Calculated properties

formula; space group; theory; result
TaCu2KSe4; Ama2, No. 40; r2SCAN+rVV10; "volumetric mass density 5.44 g/cc; energy above the convex hull of competing phases -2 meV/atom; cohesion energy 4.37 eV/atom"
Sn2SrSe4; Ama2, No. 40; DFT-HSE06; calculated band-gap energy 1.44 eV